{"compound": "gaseous OsO2F2", "system": "name: difluorodioxoosmium", "method": "binary-encounter-Bethe (BEB) theory on G0W0 levels//ωB97X-D3(BJ)", "remark": "not checked against measurements", "electron-impact TICS at 12 eV [Å²]": 0.0877, "electron-impact TICS at 15 eV [Å²]": 0.375, "electron-impact TICS at 20 eV [Å²]": 1.97, "electron-impact TICS at 30 eV [Å²]": 4.97, "electron-impact TICS at 50 eV [Å²]": 8.05, "electron-impact TICS at 70 eV [Å²]": 9.25}